DFT results

Calculations on a sheet of PtSe2 (-0.75% biaxial strain in its plane) with PET-OMat-S (machine-learned potential) (remark: without LO-TO splitting) yield a highest Γ-point phonon frequency of 222 cm^-1.